1. KVAs in P4/nmm: r2SCAN+rVV10 (remark: the magnetic order is undecided) max. atomic moment 2.49 μ_B, saturation magnetisation μ_0M_s 0.48 T, modulus of the electron spin polarization P(E_F) 100 %, FM stabilisation energy against the most favourable competing order 1 meV per magnetic atom